Calculated properties

When Nb substituting for Ta (site 2 of 4) in Ta4WTiC6 (P3m1) (1 in 16) is calculated with r2SCAN meta-GGA (remark: doubtful: the cells may differ in a second way, such as a distortion that only some of them made, so their differences needn't come from the stated change), the D(E) averaged from about 0.4 eV below to about 0.4 eV above E_F is 0.296 states/eV per atom.